First-principles data

At the ωB97M-V//ωB97X-D3(BJ) level, gas-phase elimination of atomic iodine from CCl₂BrI⁺ yielding CCl₂Br⁺ (remark: not checked against measurements; the ion is at best metastable) shows a reaction energy for dissociation at 0 K of -0.11 eV.
At the LAK on r²SCAN geometries level, a Zn atom (bonded to 4 O; 3.39 Å from the defect) at an O vacancy (charge 0; the missing O was bonded to 1 Ga and 3 Zn; nearest metals Zn at 1.5 Å, Ga at 1.5 Å, Zn at 2.0 Å, Zn at 2.3 Å and Zn at 3.4 Å) in amorphous 1:3:6 indium-gallium-zinc oxide (remark: such values missed their lab check; a learned potential made the glass) shows a C_Q (e²qQ/h) of ⁶⁷Zn of 37.8 MHz.
According to LAK on r²SCAN geometries, InGaZnO4 (R3m) with Ta on 25% of the Ga sites (3.1×10²¹ cm⁻³) (crystal with Ga and Zn in separate layers, periodic array of neutral dopants, at the undoped r2SCAN lattice, no spin-orbit coupling) (remark: not checked against measurements; dopant states pin the Fermi level, so the carrier count is an estimate) has a mean energy of the lowest minority-spin Ta d level in the conduction band (above the valence band edge) of 4.91 eV, a bottom of the lowest minority-spin Ta d level in the conduction band (above the valence band edge) of 4.79 eV, a top of the lowest minority-spin Ta d level in the conduction band (above the valence band edge) of 5.13 eV, a filling of the lowest minority-spin Ta d level in the conduction band of 0.0 % and a share on Ta of the lowest minority-spin Ta d level in the conduction band of 55 %.
At the r²SCAN+rVV10 level, Sn(NMe2)4 adsorbed on 4H-SiC(0001), with one OH on each top Si atom (coverage 1.02 × 10¹⁴ cm⁻², molecular state) (remark: an idealized termination) shows a Q_Bader(adsorbate), net of 0.10 e and a change in vacuum level on adsorption of -0.81 eV.
At the HSE06-D3(BJ)//r²SCAN+rVV10 level, the reaction SiH2Cl2(g) → SiH2Cl* + Cl* (dissociative adsorption; SiH2Cl goes to the Sn atom and Cl to the Si atom) at the two atoms of one dimer (bare Si and bare Sn) on otherwise H-covered Si(001)-2×1 (2.36 nm² cell) (remark: r2SCAN+rVV10 missed its lab check on barriers; a barrierless path may exist) shows a ΔE‡ (from the adsorbed state) of 0.40 eV, an apparent activation energy (TS relative to the separated reactants) of -0.14 eV, an activation energy of the reverse reaction of 1.84 eV and an effective energy barrier (largest climb from any state to any later state on the path) of 0.40 eV.
According to PBEsol ΔSCF on r²SCAN+rVV10 geometries, an O atom (in CO; bonded to C; one of 2 alike) of reacted W(CO)6 (split into C4O4W (on Ir and O) and 2 × CO (on Ir)) on Ir(111), with a quarter layer of O in fcc hollows (2×2) (coverage 0.98 per nm²) (remark: its lab check passed, but had no case like this; other products may be lower) has an O 1s binding energy (referenced to the Fermi level, calibrated to one measured line) of 532.07 eV.
According to r²SCAN+rVV10, Y-doped rutile TiO₂ with 2 Y replacing Ti and 1 O vacancy per 8 formula units (lowest-energy configuration found, (001) film under +2% biaxial strain, space group Imm2) (remark: not checked against measurements) has an energy of the strained cell relative to the stress-free cell of 21.4 meV per formula unit and an average biaxial stress (+ tensile, − compressive) of 4.7 GPa.
According to r²SCAN+rVV10, a free-standing (211) film of 5 cation layers cut from antipolar orthorhombic (Pbca) ZrO2 (indexed on a 10.1 × 5.3 × 5.1 Å cell, with 8 H2O taken up on each face per 91 Å² cell) (remark: not checked against measurements) has an energy with respect to the bulk monoclinic (P21/c) phase and isolated H₂O at 0 K of -57.7 meV per cation and a relative energy of the parent bulk polymorph, referenced to bulk monoclinic P21/c of 21.0 meV per cation.
According to ωB97M-V//ωB97X-D3(BJ), dissociative electron attachment to gas-phase MoO₂(NH₂)₂ yielding MoO(NH₂)₂⁻ + O (remark: not checked against measurements) has a thermodynamic threshold (T = 0 K) of 5.54 eV.
At the r²SCAN+rVV10 with PBEsol's Born charges and ε∞ level, Be-doped rock-salt MgO (3 Be replacing Mg in 16 formula units) (one quasi-random atomic arrangement, lattice vectors frozen at their stress-free values, symmetry P1, pseudo-cubic axes a, b, c from shortest to longest, one domain at 0 K) (remark: not checked against measurements; r2SCAN+rVV10 misses the rise in permittivity seen in real (Be,Mg)O films) shows a ΔD/(ε_0 ΔE) along b between E = ±1 MV/cm of 10.2, an induced dipole moment per unit volume along b at 1 MV/cm (dielectrically stiffer sense) of 0.81 μC/cm2, a stored energy density ∫E dP from 0 to 1 MV/cm along b, on the stiffer side of the P–E curve of 0.40 J/cm³, a ΔP_b from 0 to 1 MV/cm (E ∥ b, softer sense) of 0.81 μC/cm2 and an ESD at 1 MV/cm along b (softer bias polarity) of 0.41 J/cm³.
According to ωB97M-V//ωB97X-D3(BJ), gaseous Cu(NHMe) (name: (methylamido)copper) (remark: not checked against measurements) has a vertical IP of 7.53 eV, an IP_ad of 7.13 eV, a VEA of 0.60 eV, an EA (adiabatic) of 0.66 eV and a vertical detachment energy of the anion of 0.71 eV.
According to optB88-vdW on rev-vdW-DF2 geometries, an ordered monolayer of the carboxylic acid C5H10O2 (R-COOH → RCOO* + ½ H2, R = butyl) on (111) face of bare gold (Γ = 5.49 molecules nm⁻², 2/cell) (remark: this kind of calculation missed its lab check; such changes were mostly too negative; noisy by about 0.05 eV; without the herringbone reconstruction) has a ΔWF upon coating of -0.97 eV.
At the PBE0-D3(BJ) level, the gas-phase reaction GaMe2(NEt2) → GaHMe2 + EtN=CHMe (remark: not checked against measurements) shows a ΔH_rxn at 298 K of 127.4 kJ mol⁻¹ and a ΔrS(298 K, 1 bar) of 182 J/(mol K).
According to rev-vdW-DF2, Al(CH₃CH(CH₂)CH₃)F₂ adsorbate on RuAl(100) with Al termination (remark: this method missed its lab check) has an E_ads (negative if bound) of -2.58 eV and a formation energy referenced to solid Al and gas-phase CH₄, HF and H₂ of -2.71 eV.
According to ωB97M-V//PBE0-D3(BJ), the gas-phase reaction Nb(OEt)5 + H2 → NbH(OEt)4 + EtOH (remark: not checked against measurements) has a ΔH_rxn at 298 K of 111.9 kJ mol⁻¹, a free energy change ΔG for the reaction at 298 K, 1 bar of 94 kJ mol⁻¹, a free energy change ΔG for the reaction at 500 K, 1 bar of 81 kJ mol⁻¹ and a free energy change ΔG for the reaction at 700 K, 1 bar of 68 kJ mol⁻¹.
At the B3LYP-D4/C-PCM level, the intermediate minimum on the reaction profile for Sn–O scission by H₂PO₄⁻ in the water-solvated SnO₂ model cluster Sn(OH)₃-OSn(OH)₃ (3 further explicit waters, etchant at 1 mol/L, a path on which the metal first binds the new group; at this point: with the bond whole and a new group other than water on the metal) shows a d(Sn–O) for the bond to the leaving group of 2.170 Å.